| crystal | case | method | remark | attractive interaction energy with a neighbouring Ru vacancy (negative if repulsive) [eV] |
|---|---|---|---|---|
| Li on Ru's site in amorphous Ru50Ti50 | mean over sites | r²SCAN | not checked against measurements; a learned potential made the glass; sites were chosen for an easy hop of the host's atom | -0.30 |
| Zn on Ru's site in amorphous Ru72B28 | mean over sites | r²SCAN | not checked against measurements; a learned potential made the glass; some hops differ from the host atom's; sites were chosen for an easy hop of the host's atom | 0.22 |